Computed values

When Laves phase CsBi₂ (Fd3̄m) is calculated with r2SCAN+rVV10, the Im ε_inter at ħω = 3 eV is 2.0 and the Im ε_inter at ħω = 5 eV is 4.8.